Computed values

r²SCAN on r²SCAN+rVV10 geometries predicts that an N atom (in C6H14NSi; bonded to 2 C and Si) of reacted SiH3(NiPr2) (split into C6H14NSi (on O and Ru) and 3 × H (on Ru)) on Ru(0001) surface with a 1/4 ML p(2×2) oxygen adlayer in hcp hollow sites (surface coverage 0.99 nm⁻²) (remark: other products may be lower) has a Bader effective charge of nitrogen in the ground state of -1.54 e, a N Bader charge (core-hole state, incl. hole charge) of -1.33 e and a Bader electron gain ΔN of the adsorbate in response to core ionization (overestimates the transferred charge) of 0.57.
r²SCAN on r²SCAN+rVV10 geometries predicts that an N atom (in ClH3NSi; bonded to 2 H and Si; accepting an H bond from N) of the adsorbed product of the step N-SiHCl2* + NH3 → N-SiHCl(NH2)* + HCl (earlier: SiHCl3 binds at N-H and loses Cl as HCl) on β-Si3N4(0001) with 6.0 NH2 and 6.0 NH per nm² (coverage 0.67 per nm²) (remark: the product may have lower forms) has a Bader effective charge of nitrogen in the ground state of -1.62 e, a N Bader charge (core-hole state, incl. hole charge) of -1.40 e and a Bader electron gain ΔN of the adsorbate in response to core ionization (overestimates the transferred charge) of 0.13.